Computed values

HSE06 on r2SCAN geometries gives a Ga atom (neighbours O at 1.86, 1.89, 1.89, 1.98 and 2.18 Å; nearest metal Zn at 2.91 Å; 4.01 Å from the defect) at interstitial H (charge 0; as H on metal; nearest metals Zn at 1.7 Å, Ga at 2.4 Å, In at 2.7 Å, Zn at 2.8 Å and Ga at 2.9 Å) in amorphous InGaZnO4 (remark: a learned potential made the glass; the structure isn't a minimum in HSE06; this method's Ga and In couplings were 30 to 70% too small in two measured radicals; the isotropic part lacks core polarization; this form is never the stable one in HSE06) a ⁶⁹Ga isotropic hyperfine coupling constant of -27.0 MHz, a smallest-magnitude principal value of the ⁶⁹Ga hyperfine tensor of -24.2 MHz, an intermediate-magnitude principal value of the ⁶⁹Ga hyperfine tensor of -28.2 MHz and a principal ⁶⁹Ga HFCC (largest in magnitude) of -28.6 MHz.
HSE06 on r2SCAN geometries predicts that a Ga atom (neighbours O at 1.80, 1.82, 1.85 and 1.92 Å; nearest metal Ga at 2.93 Å; 2.25 Å from the defect) at an O vacancy holding one H (charge 0; as H on metal; the missing O was bonded to 3 Ga; nearest metals Ga at 1.1 Å, Ga at 1.8 Å, Ga at 3.0 Å, Ga at 3.5 Å and Ga at 3.7 Å) in a-Ga$_{2}$O$_{3}$ (remark: not checked against measurements; a learned potential made the glass; this method's Ga and In couplings were 30 to 70% too small in two measured radicals; the isotropic part lacks core polarization; this form is never the stable one in HSE06) has a ⁶⁹Ga isotropic hyperfine coupling constant of -24.1 MHz, a smallest-magnitude principal value of the ⁶⁹Ga hyperfine tensor of -21.0 MHz, an intermediate-magnitude principal value of the ⁶⁹Ga hyperfine tensor of -25.5 MHz and a principal ⁶⁹Ga HFCC (largest in magnitude) of -25.9 MHz.